Computed values

SiO$_2$ (amorphous, Si-CH$_3$ coverage 4.1 nm⁻²), etch step (*O)3Si(CH3) + HF(g) + NH3(g) → (*O)3SiF + CH4(g) + NH3(g) (HF replacing CH3, with NH3 as the proton's relay), Si center with bond distances of 1.61, 1.64 and 1.66 Å to O and 1.84 Å to C before reaction, 1.84 Å bond cleaved, 1.45 nm² simulation cell by RPBE//r2SCAN+rVV10 (remark: not checked against measurements; may include the release of crowding strain; one patch of a glass that a learned potential made; one site of one small amorphous model) -> relative energy of the separated products (separated reactants = 0) -1.69 eV, reaction energy before product desorption (relative to isolated reactants) -1.62 eV, total desorption energy of the two gaseous products -0.06 eV